Task: estimate the LAK result for Na3LiB4C4 (space group P-6m2) (remark: doubtful: the cell and its end members may not have kept one structure).
Answer: energy of mixing from NaBC and LiBC in the P-6m2 structure 22.21 meV/atom